Calculated properties

| compound | symmetry | theory | reflectivity (450 nm) [%] | reflectivity (550 nm) [%] | reflectivity (633 nm) [%] | reflectivity (650 nm) [%] |
|---|---|---|---|---|---|---|
| Mg2Cu3Ga2 | C2/m | r2SCAN | 63 | 70 | 69 | 68 |